| Compound | Symmetry | System | Functional | Remark | Result |
|---|---|---|---|---|---|
| a single W adatom at a close-packed step of Mo(110) | - | - | transition-state theory on r²SCAN+rVV10 | this method missed its lab check on barriers; the slab's magnetism may be an artefact; the prefactor is assumed, and may be tenfold off | push-out rate per path for descending the step at 25 °C 12 s⁻¹; push-out rate per path for descending the step at 100 °C 2100 s⁻¹; push-out rate per path for descending the step at 250 °C 720000 s⁻¹; push-out rate per path for descending the step at 400 °C 1.8e+07 s⁻¹ |
| diamond cubic silicon | Fd-3m, no. 227 | calcium interstitial defect, overall spin moment 0 μB when the defect charge is +2, 1 μB when it is +1 | DFT (r2SCAN) | depends on the cell's size; this method missed its lab check | trap level Et − Ev (2+/+) 0.55 eV; trap depth Ec − Et (2+/+) 0.22 eV |
| [WO2(C6H4NO2)(OH)(H2O)](aq) | - | distorted octahedral, singlet, ligand bound by 1 carboxyl O and 1 ring N; ligand, in any protonation state: picolinate | B3LYP-D4/C-PCM with no outer waters | - | internuclear distance between the most positively charged H and the O bonded to it 0.971 angstrom; zero-point energy (ZPE) 362.1 kJ mol⁻¹; co-ordination number of the tungsten centre 6 |
| 4H-silicon carbide | P63mc, no. 186 | iron interstitial defect, 4H polytype, charge +1, spin 3/2, about C3v symmetry, nucleus: Si with 4 C at 1.86 to 1.94 Å and 1 Fe at 2.48 Å, 2.48 Å from the atom with the most spin, mean of 3 alike | PBEsol on HSE06 geometries | - | local spin population from Voronoi analysis 0.007 electrons |
| gas-phase dissociative ionization e⁻ + TaO(OMe)2 → Ta(OMe)2⁺ + O + 2 e⁻ | - | - | B2GP-PLYP-D3(BJ)//ωB97X-D3(BJ) | not checked against measurements; a ground state's spin is unsure | reaction threshold energy from thermochemistry at 0 K 14.35 eV |
| amidinate ligand transfer to the Cu(111) surface (CuO(Me-amd)* → CuO* + Me-amd*) | - | Me-amd: N,N'-dimethylacetamidinate | r²SCAN+rVV10//rev-vdW-DF2 | this method puts whole depositions too far uphill | reaction energy E_rxn, non-interacting separate adsorbates 0.81 eV |
| oxygen vacancy in 4:2:3 amorphous In-Ga-Zn oxide (In:Ga:Zn cation ratio) | - | 168-atom supercell, sample 4 | HISS + transition-state theory with r²SCAN prefactors | a learned potential made the glass; not checked against measurements | Ea of defect diffusion in charge state +2, 100–400 °C 1.30 eV; lg(D0 / cm² s⁻¹), charge state +2, Arrhenius fit over 100–400 °C -1.8 |
| an antiparallel bilayer of H-WTe2 on H-MoTe2 in AbA AcA stacking | - | sites lettered from the bottom, anions in capitals, strained to a common lattice | rev-vdW-DF2 | not checked against measurements; sensitive to the choice of valence shells | total energy minus that of the AbA BaB stacking sequence 101.49 meV per unit cell; perpendicular distance between facing atomic planes of neighbouring layers 4.136 angstrom |
| layer of O adatoms on the (100) surface of TiN with mixed N-Ti termination | - | supercell area of 1.07 nm² | rev-vdW-DF2 | not checked against measurements; may be far too high, as forms that rebuild the surface were set aside | E_form per adsorbate (mean, 7.5 nm⁻², O2(g) reference) -2.31 eV |
| gas-phase reaction AlH3(NMe3) + H2O → AlH2(OH)(NMe3) + H2 | - | - | r²SCAN-D4//PBE0-D3(BJ) | not checked against measurements; the barrier from the reactants' complex may be much higher | ΔH^‡ at 298 K for one step, referenced to isolated reactants 11.9 kJ mol⁻¹ |
| β-Si3N4(0001) with respective NH2 and NH surface densities of 6.0 and 6.0 nm⁻² | - | reaction N-SiH2I* + NH2 → N-SiH2(NH2)* + I (ligand's substitution by a radical; following N-H* + SiH2I2 → N-SiH2I* + HI; the grafted Si is bonded to one NH of the surface), cell area 1.50 nm² | r²SCAN+rVV10 | not checked against measurements | reactant Ead (negative for exothermic adsorption) -0.11 eV; final-state energy with the by-product desorbed, referenced to the isolated reactants -0.90 eV; reaction energy from isolated reactants to adsorbed products (before desorption) -1.37 eV; desorption energy of the gaseous byproduct 0.47 eV |
| wurtzite AlN with 33.3% Sc on the cation sublattice | - | (0001) thin film, +1% epitaxial strain, one Al32Sc16N48 SQS supercell, lowest unconstrained path found for ferroelectric switching of 48 f.u. | DFT (LDA) | not checked against measurements | switching barrier Eb 52.7 meV per formula unit |
| alpha-quartz SiO2 | P3221 | As on Si's site next to a vacancy of O, net spin 1 μB at charge +2 and 0 μB at charge +1, in a metastable form at charge +2 | DFT (r2SCAN) | one charge would lose its carrier to a band; from an extrapolated curve; such values missed their lab check | reorganisation energy λ for q = +2, starting at the q = +1 equilibrium geometry 1.10 eV; Huang–Rhys factor S for relaxation in charge state +2 from the geometry of charge state +1 35 |
| Rh single atom + V_Se(top) in free-standing GaSe monolayer | - | - | rev-vdW-DF2 on r²SCAN+rVV10 geometries | not checked against measurements; from below, a trap on the path costs more to leave; leaving the opening costs more | Ea for penetration of the sheet from above, from the landing site 2.10 eV; through-sheet diffusion barrier from below, starting at the landing site 0.22 eV |
| C vacancy near the interface of SiO2 on 4H-SiC(11-20) | - | 4-fold Si-coordinated site in 4H-SiC, 6.8 Å away from interface 2 | hybrid DFT (HSE06) | one site in one model; a metastable level; this method missed its lab check | E(-1/-2) − EV, with EV of amorphous SiO2 4.85 eV; (-1/-2) charge transition level below the CBM of amorphous SiO2 2.62 eV |
| amorphous InGaZnO_x (In/Ga/Zn molar ratio 2/1/1) | - | O atom (bonded to 3 In and 1 Zn; to 3 In without the defect; 2.88 Å from the defect) at interstitial H (charge -1; as H on metal; nearest metals Zn at 1.7 Å, In at 1.9 Å, In at 2.6 Å, Zn at 2.7 Å and In at 3.0 Å) | HSE06 on r²SCAN geometries | such values missed their lab check; a learned potential made the glass; usually not the lowest form at this charge | C_Q(¹⁷O) 3.93 MHz |
| gas-phase reaction In(nacnac)3 → In(nacnac)2 + nacnac | - | nacnac: N,N'-dimethyl-2,4-pentanediiminato | PBE0-D3(BJ) | not checked against measurements | BDE_298 328.6 kJ mol⁻¹; ΔS(298 K, 1 bar) for the reaction 258 J/(mol K) |
| monoclinic HfO2 | P21/c | Mn on Hf's site, in its lowest form at each charge | hybrid DFT (HSE06) | the supercell may bias an open shell's anisotropy; not checked against measurements | slope of the defect formation energy versus biaxial strain in the (001) plane (tensile positive) for charge state 0 179 meV/%; dE_f/dε (uniaxial stress ∥ [100], tensile ε > 0, q = 0) 33 meV/% |
| amorphous TiSi2O6 network | - | reaction Ti-O + H2O → Ti-OH + H-O of one molecule with one Ti-O bond, one representative site: d(Ti–O) = 1.79 Å, ∠Ti–O–Si = 165°, attacked Ti neighbors 4 O, leaving O neighbors 1 Si + 1 Ti | r²SCAN on r²SCAN+rVV10 geometries | the same calculation in r2SCAN+rVV10 missed its lab check on reaction energies; a learned potential made the glass; other bonds change too; the search is unsure in glasses with a metal; the attacked bond doesn't fully break; counted from a lower form of the glass | reaction energy relative to the gas-phase molecule and the pristine glass (negative = exothermic) 0.22 eV |
| N on O's site in amorphous In-Ga-Zn oxide (In:Ga:Zn = 1:1:4) | - | at an O site originally bonded to Zn at 1.97 Å, Zn at 1.97 Å, In at 2.08 Å, In at 2.48 Å | hybrid DFT (HSE06) | a learned potential made the glass; not checked against measurements, and a related check on crystals missed; a single hole may be bound too weakly; one site in one model | trap depth Ec − Et (+/0) 0.52 eV; trap depth Ec − Et (0/−) 0.85 eV; trap level Et − Ev (+/0) 1.83 eV; trap level Et − Ev (0/−) 1.51 eV |
| gaseous PtBr | - | name: platinum monobromide | binary-encounter-Bethe (BEB) theory on Hartree-Fock orbitals with an ωB97M-V threshold | not checked against measurements; its ionization threshold is unsure; Hartree-Fock's electronic state may differ from DFT's | total electron-impact ionization cross section at 70 eV 10.8 Å²; total electron-impact ionization cross section at 100 eV 10.3 Å²; total electron-impact ionization cross section at 200 eV 8.07 Å²; total electron-impact ionization cross section at 500 eV 4.71 Å²; total electron-impact ionization cross section at 1000 eV 2.85 Å² |
| SiHN(C(CH3)(NCH3))(CH3) adsorbed on the Co(0001) surface | - | - | RPBE//rev-vdW-DF2 | the same calculation in rev-vdW-DF2 missed its lab check | E_f (vs. CH4(g), NH3(g), SiH4(g), H2(g)) 4.92 eV |
| aluminum (111) surface, bare before adsorption, with 1.2 × 10¹⁴ Cl atoms/cm² adsorbed | - | 0.83 nm² supercell | RPBE//r²SCAN+rVV10 | r2SCAN+rVV10 missed its lab check on level shifts | work function Φ 4.65 eV; work-function difference, modified minus unmodified surface 0.63 eV |
| the reaction Pt(CH3)3(Cp)* → Pt(cyclo[CCHCHCHCH])(CH3)3* + H* on Si-terminated PtSi(011) (axes b < a < c) | - | - | harmonic transition-state theory on optB88-vdW//rev-vdW-DF2 | the same calculation in rev-vdW-DF2 missed its lab check on barriers | log10 of the rate constant of the forward reaction in s⁻¹ at 200 °C 6.5; log10 of the rate constant of the forward reaction in s⁻¹ at 300 °C 7.5; log10 of the rate constant of the forward reaction in s⁻¹ at 400 °C 8.2; log10 of the backward rate constant in site⁻¹ s⁻¹ at 300 °C and unit coverages -6.2; base-10 logarithm of the reactive sticking coefficient at 300 °C -2.8 |